Calculated properties

[optB88-vdW//r²SCAN+rVV10] amorphous SiO2 with 4.1 OH per nm², reaction O-H* + HfCp2Cl2 → O-Hf(C5H5)Cl2* + CpH (HfCp2Cl2 = dichlorobis(cyclopentadienyl)hafnium) at a full inhibitor layer of bis(dimethylamino)dimethylsilane (bound by SiMe2(NMe2)2 + H* → SiC4H12N* + C2H7N; 2.1 per nm²), less one molecule per cell,, 1.45 nm² cell (remark: not checked against measurements; one patch of a glass that a learned potential made; the reference layer relaxed to a lower form; the slab has a lower form): transition-state level, with the zero of energy at the separated reactants = 0.33 eV, activation barrier from the adsorbed state = 1.45 eV, transition-state energy difference between the inhibited and uninhibited surfaces (inhibited − uninhibited, each at its best site) = 0.42 eV, reaction energy to the adsorbed products, relative to the separated reactants = -1.30 eV, reaction energy between isolated reactants and isolated products = -0.72 eV